{"formula": "MnBiO₄", "sg": "Cmmm, no. 65", "case": "(010) surface plane, 13.5 Å thick", "xc": "PBEsol", "vacuum work function [eV]": 5.7}
{"formula": "MgTaPt₂", "sg": "P4/mmm, no. 123", "case": "(110) surface plane, 8.1 Å thick", "xc": "r2SCAN+SOC", "vacuum work function [eV]": 4.6}
{"formula": "Au₂SnBi", "sg": "Pmmn, no. 59", "case": "(100) surface plane, 4.4 Å thick", "xc": "r2SCAN", "vacuum work function [eV]": 4.2}
{"formula": "YScTe", "sg": "P4/nmm", "case": "(100) surface, 8.4 Å film", "xc": "r2SCAN+SOC", "vacuum work function [eV]": 3.4}